Calculated properties

monoclinic HfO$_{2}$ (P2$_{1}$/c, #14), fluorine interstitial (F$_{\mathrm{i}}$), total magnetization (μB): 1 for q = 0, 0 for q = -1, metastable minimum for q = -1 by HSE06 (remark: such energies were too low in their lab check) → vertical emission energy if radiative (electron capture at charge 0) 2.11 eV, vertical photoionization energy (electron release from charge -1) 5.52 eV